Simulation summary

| Compound | Symmetry | Theory | Result |
|---|---|---|---|
| Ca8MgN4 | I4/m | r2SCAN | d ln μ/d ln V of the magnetic moment μ 1.25; K 48.9 GPa |
| Rb2NbNiS4 | Fddd | r²SCAN+rVV10 | average QTAIM atomic volume of Rb 28.4 Å3; average QTAIM atomic volume of Ni 13.3 Å3; average QTAIM atomic volume of Nb 14.2 Å3; average QTAIM atomic volume of S 33.3 Å3 |
| Ca2Ni4InGe3 | P-4m2 | r2SCAN | C_abs/V of a small sphere in water (400–700 nm) 28 μm²/μm³; C_abs/V of a small sphere in water (700–1350 nm) 5.9 μm²/μm³ |
| Mn3Co3Si2 | R3m | r2SCAN | total magnetic moment per atom 1.00 μB/atom |